First-principles data

crystal	space group	functional	E_form [eV per atom]
CdPb₂Te₃	P-3m1	SevenNet-l3i5 (machine-learned potential)	-0.38